Calculated properties

Q: What does rev-vdW-DF2 give for CHOH(ads) on Ir(211) (1.6 CH3C5H4/nm² preadsorbed) (1.82 nm² cell)?
A: The shortest bond from adsorbate C to surface Ir is 2.08 Å, the C-H bond length within the adsorbate is 1.10 Å, the C-O bond length within the adsorbate is 1.37 Å and the O-H bond length within the adsorbate is 0.99 Å.